{"formula": "HgRb2I4", "sg": "P21/m", "xc": "r2SCAN+rVV10", "⟨V_Bader⟩(Rb) [Å^3]": 30.6, "⟨V_Bader⟩(Hg) [Å^3]": 27.6, "⟨V_Bader⟩(I) [Å^3]": 55.4}
{"formula": "Ga9PdSc2", "sg": "P4/mmm", "xc": "DFT-r2SCAN", "cell volume per atom [Å3/atom]": 17}
{"formula": "Sn9La2Ca", "sg": "P4/mmm", "xc": "DFT-r2SCAN", "shear modulus μ [GPa]": 26.1, "E [GPa]": 67.9, "Poisson ratio": 0.30, "mass per unit volume [g/cm3]": 7.03, "bulk modulus of elasticity [GPa]": 56.0, "Ranganathan–Ostoja-Starzewski anisotropy index": 0.40}
{"formula": "Ir2RhMo", "sg": "Ama2", "xc": "DFT-r2SCAN", "g(EF) [per eV per atom]": 0.63}
{"formula": "Mn2Pt9Bi", "sg": "P4/mmm", "xc": "DFT-r2SCAN", "Mn–Pt nearest-neighbor distance [Å]": 2.75, "distance between nearest platinum atoms [Å]": 2.75, "Pt–Bi nearest-neighbor distance [Å]": 2.80}
{"formula": "Al3Ag4", "sg": "C2/m", "xc": "DFT-r2SCAN", "hyperbolic spectral bandwidth Δ(ħω) [eV]": 0.00, "average imaginary part of the interband relative permittivity (800–2500 nm)": 56}
{"formula": "C14H8Ag2N8", "sg": "P-1", "xc": "r2SCAN+rVV10", "elastic tensor component C11 [GPa]": 24.3, "elastic tensor component C12 [GPa]": 11.9, "elastic tensor component C13 [GPa]": 20.4, "elastic tensor component C22 [GPa]": 21.7, "elastic tensor component C23 [GPa]": 36.9, "elastic tensor component C33 [GPa]": 105}
{"formula": "GaZnRh", "sg": "Pmmm", "xc": "DFT-r2SCAN", "shear modulus μ [GPa]": 58.7, "E [GPa]": 153, "Poisson ratio": 0.31, "mass per unit volume [g/cm3]": 7.91, "bulk modulus of elasticity [GPa]": 129, "Ranganathan–Ostoja-Starzewski anisotropy index": 2.0}
{"formula": "Tl3LaB4O12", "sg": "R32", "xc": "DFT-r2SCAN", "calculated lowest direct energy gap with spin–orbit effects [eV]": 2.54}
{"formula": "Ni7Ge2Si", "sg": "I4/mmm", "xc": "DFT-r2SCAN", "⟨V_Bader⟩(Ni) [Å^3]": 11.6, "⟨V_Bader⟩(Ge) [Å^3]": 13.9, "⟨V_Bader⟩(Si) [Å^3]": 11.1}
{"formula": "AcCdNa2F8", "sg": "Pmmm", "xc": "DFT-r2SCAN", "N(EF) with SOC [per eV per atom]": 0.25}
{"formula": "Pu2Br2F3", "sg": "C2/m", "xc": "r2SCAN shifted to the HSE06 gap", "calculated absorption threshold measured from the band-gap energy [eV]": 0.06, "E_onset (direct absorption, α = 10/μm) [eV]": 1.85, "photovoltaic efficiency limit of a 0.5 μm film from direct optical transitions [%]": 22.8}
{"formula": "CdHgMg2S4", "sg": "I-42m", "xc": "DFT-r2SCAN", "ΔE_hull [meV atom⁻¹]": 27, "atomization energy per atom [eV/atom]": 3.17, "mass per unit volume [g/cm3]": 4.22, "formation energy E_f calculated with spin–orbit coupling (SOC) [eV/atom]": -1.077}
{"formula": "Na3PaS4", "sg": "Cmmm", "xc": "DFT-r2SCAN", "calculated lowest direct energy gap with spin–orbit effects [eV]": 1.73}
{"formula": "YNi3Co4O12", "sg": "Im-3", "xc": "r2SCAN+U", "mass per unit volume [g/cm3]": 6.40}
{"formula": "LaHgO2Cl", "sg": "P21/m", "xc": "DFT-HSE06", "calculated minimum direct band gap [eV]": 4.53, "calculated band-gap energy (incl. SOC) [eV]": 4.26, "calculated lowest direct energy gap with spin–orbit effects [eV]": 4.53}